Hf2Zr3Si3B (P63/mcm) by DFT (r2SCAN) -> net magnetic moment μ 0.00 μB per atom
KBaPd3Au (R3m) by DFT (r2SCAN) -> net magnetic moment μ 0.00 μB per atom
Tl3SbSe3 (P213) by r²SCAN+rVV10 -> net magnetic moment μ 0.00 μB per atom
Cs3Tl(TeO3)2 (P-3) by hybrid DFT (HSE06) -> net magnetic moment μ 0.00 μB per atom
NaBiTi2O6 (I4mm) by DFT (r2SCAN) -> net magnetic moment μ 0.00 μB per atom
Mn2BiSb (P-6m2) by DFT (r2SCAN) -> net magnetic moment μ 1.93 μB per atom
LiCaN (P4/nmm) by rev-vdW-DF2 -> net magnetic moment μ 0.00 μB per atom
Ba4BeO3Te2 (P63/mmc) by DFT (r2SCAN) -> net magnetic moment μ 0.00 μB per atom
LuZrGe (I4/mmm) by DFT (r2SCAN) -> net magnetic moment μ 0.00 μB per atom
BaCaP (Pnma) by DFT (LDA) -> net magnetic moment μ 0.00 μB per atom
KNaV2O6 (C2/c) by DFT (r2SCAN) -> net magnetic moment μ 0.00 μB per atom
La2TeI2 (R-3m) by rev-vdW-DF2 -> net magnetic moment μ 0.00 μB per atom
Sr2AgAuGe2 (P-6m2) by DFT (r2SCAN) -> net magnetic moment μ 0.09 μB per atom
K4OBr2 (C2/m) by vdW-DF-cx -> net magnetic moment μ 0.00 μB per atom
C16 Zr2Ni by DFT (r2SCAN) -> net magnetic moment μ 0.00 μB per atom
CaAu2Ge2 (P4/nmm) by DFT (LDA) -> net magnetic moment μ 0.00 μB per atom